ωB97M(2) with measured sublimation enthalpies gives the reaction Ru(acac)2(CO)2(g) + 2 BH3(g) → Ru(s) + 2 BH2OC(CH3)(CHC(CH3)(O))(g) + 1/4 Hacac(g) + 3/4 CO2(g) (Hacac: acetylacetone (enol), acac: acetylacetonate) (remark: the same calculation in ωB97M-V missed its lab check) a reaction enthalpy at 298 K of -3.87 eV.